Task: estimate the G0W0@ωB97X-D3(BJ)//ωB97X-D3(BJ) result for gaseous MgClBr (name: bromochloromagnesium) (remark: not checked against measurements).
Answer: IE of occupied level 2, numbered from the top with degenerate levels merged 11.9 eV, IE of occupied level 3, numbered from the top with degenerate levels merged 12.1 eV, IE of occupied level 4, numbered from the top with degenerate levels merged 13.1 eV, IE of occupied level 5, numbered from the top with degenerate levels merged 23.6 eV and IE of occupied level 6, numbered from the top with degenerate levels merged 24.4 eV

Task: estimate the r²SCAN molecular dynamics result for the Si primary knock-on atom (PKA) in Si2N2O (sinoite-type, c < b < a setting, N_3O_1 site, 200-atom supercell, 0 K, PKA direction ~3° from [010], 31° from a nearest-neighbour bond direction, impact parameter 0.9 Å to the N atom 1.5 Å ahead).
Answer: highest kinetic energy reached by any atom except the primary knock-on atom after a recoil of 42.8 eV 10.0 eV, highest kinetic energy reached by any atom except the primary knock-on atom after a recoil of 46.9 eV 10.7 eV and highest kinetic energy reached by any atom except the primary knock-on atom after a recoil of 51.4 eV 11.4 eV

Q: What does r²SCAN with HSE06 band edges give for a Sr atom occupying a B lattice site (Sr_B) in Al7BN8 (Cm) (atomically ordered alloy, growth limit most favourable to defect formation, strontium and boron chemical potentials of -1.3 and -1.72 eV, respectively, measured from the elements) (remark: the host itself is unstable; the chemical potentials are unsure; not converged with the cell's size; not checked against measurements)?
A: The formation energy in the -1 charge state with the Fermi level at the valence band maximum is 2.64 eV and the formation energy ΔEf with the Fermi level at the center of the bandgap is 0.09 eV.

Task: estimate the DFT (PBEsol) result for beryllium-doped ZrO2 in the polar Pca2_1 phase, Be on 3.12% of cation sites with compensating V_O on 1.56% of O sites (film orientation (001), biaxial strain -2%, one Zr31BeO63 SQS, switching path: uniform, via tetragonal) (remark: the same calculation in r2SCAN+rVV10 missed its lab check; real films switch at far lower fields).
Answer: intrinsic Ec from the steepest slope of the path (forward) 8.3 MV/cm and backward intrinsic coercive field (maximum-slope estimate from the switching path) 10.8 MV/cm

Q: What does r²SCAN molecular dynamics give for a recoiling P atom in GaP (F-43m) (bonded to 4 Ga, 144-atom cell at 0 K, kicked about 3° off [100], 52° from pointing at a bonded neighbour, on a line that passes 1.8 Å from the Ga atom 4.2 Å ahead, one trajectory after a recoil of 13.1 eV)?
A: The E_kin of the PKA at 40.29 fs is 2.83 eV, the E_kin of the PKA at 57.7 fs is 0.63 eV, the E_kin of the PKA at 89.01 fs is 0.37 eV, the E_kin of the PKA at 130.75 fs is 0.18 eV, the E_kin of the PKA at 193.36 fs is 0.06 eV and the E_kin of the PKA at 292.49 fs is 0.01 eV.

Q: What does G0W0@ωB97X-D3(BJ)//ωB97X-D3(BJ) give for gaseous Mo(CO)3(PF3) (name: tricarbonyl(trifluorophosphine)molybdenum) (remark: not checked against measurements)?
A: The IE of occupied level 13, numbered from the top with degenerate levels merged is 18.3 eV, the IE of occupied level 14, numbered from the top with degenerate levels merged is 18.6 eV, the IE of occupied level 15, numbered from the top with degenerate levels merged is 19.1 eV, the IE of occupied level 16, numbered from the top with degenerate levels merged is 19.3 eV, the IE of occupied level 17, numbered from the top with degenerate levels merged is 22.4 eV and the IE of occupied level 18, numbered from the top with degenerate levels merged is 33.8 eV.

Q: What does RPBE at r²SCAN's lattice give for a H–H defect pair (H_i–H_i) in zinc-blende BN (charge 0, C3v symmetry, local vibrational mode: the 2nd highest of 3, mainly a stretch of B-H)?
A: The harmonic frequency is 3180 cm⁻¹.

Q: What does PBEsol on r²SCAN geometries give for vacancy-mediated migration of Ge in V2N (P-31m) (substituting for V, as a complex with a vacant V site) (remark: not checked against measurements; activation energies built on it missed their lab check)?
A: The Em in the (001) plane is 3.34 eV, the upper-bound activation energy for migration in three dimensions is 3.35 eV and the highest transition-state energy among the impurity hops, referenced to the ground-state impurity–vacancy complex is 3.34 eV.